Simulation summary

IrO(O2)F (Immm) was studied in r²SCAN+rVV10, where its largest site-resolved magnetic moment equals 0.16 Bohr magnetons, its magnetic polarization J equals 0.00 T, its magnitude of the spin polarization at the Fermi level equals 0.00 % and its energy gain of the FM state over the most stable alternative spin configuration equals -16 meV per magnetic atom.

ZnMnSe2 (I-42d) was studied in r²SCAN, where its average volume per atom equals 23.8 Å3/atom.

Within r²SCAN+rVV10, Ba5Bi3 (P63/mcm) is found to have a compression modulus of 27 GPa.

Within r²SCAN+rVV10, LaHf3As4 (R-3m) is found to have a calculated energy gap of 0.00 eV.